DFT results

r2SCAN+rVV10 predicts that ReTeS (F-43m) has a density of 8.98 g/cm³, a decomposition energy ΔEd (compound minus competing phases) of -30 meV atom⁻¹ and an E_coh of 4.97 eV/atom. HSE06 gives KTiO2(OH)·H2O (P1) a ΔEf of -1.9 eV/atom. r²SCAN gives Zr3TeO8 (P-1) a magnetic moment per atom of 0.0 μB per atom. r2SCAN+rVV10 predicts that GdTeBr (Pnma) has a density of 6.27 g/cm³, a decomposition energy ΔEd (compound minus competing phases) of 37 meV atom⁻¹ and an E_coh of 4.58 eV/atom. r2SCAN+D4 gives PtGaTe3Cl (P-3m1) a density of 6.58 g/cm³, a decomposition energy ΔEd (compound minus competing phases) of 37 meV atom⁻¹ and a Fermi-level density of states of 0.14 per eV per atom. r2SCAN+U predicts that Mg2HfV2O6 (Pnma) has a magnetic moment per atom of 0.0 μB per atom. HSE06 gives SrAcMgAsO6 (P4_2/mmc) a theoretical electronic band gap of 4.7 eV. r²SCAN predicts that YSe2 (Immm) has a magnetic moment per atom of 0.0 μB per atom. r²SCAN gives Zr6Pd16Ga7(110) surface (Fm-3m) a γ_surf of 1.6 J/m2. r2SCAN+rVV10 predicts that cristobalite-type PON (I2_12_12_1) has a magnetic moment per atom of 0.0 μB per atom. r²SCAN gives Ba3IrC (Pmmm) (remark: the magnetic order is undecided) a magnetic moment per atom of 0.2 μB per atom. r²SCAN predicts that ScH2I(100) surface (P2_1/c) has a γ_surf of 0.0 J/m2.